Computed values

* In3P2As (Pmm2), -1% biaxial strain in the (001) plane: r²SCAN mean atomic volume 26.4 Å³/atom
* Ti2CaBaO6 (Imm2, #44), (001)-plane biaxial strain: -1%: MACE-MPA-0+D3(BJ) (machine-learned potential) mean atomic volume 12.0 Å³/atom
* Al2WB2 (Imm2, #44): GGA-PBEsol mean atomic volume 12.4 Å³/atom
* SnNi8Mg2Sr3 (C2/m, #12): GGA-PBE mean atomic volume 18.9 Å³/atom